DFT results

We ran r2SCAN on Fe on Si's site in WSi2 [I4/mmm] and found that its q_Bader(Fe) is 0.33 e, its μ(Fe) is 3.10 μ_B, its trace of the relaxation volume tensor is 2.0 Å^3, its closest Fe-Si contact is 2.53 Å and its closest Fe-W contact is 2.66 Å.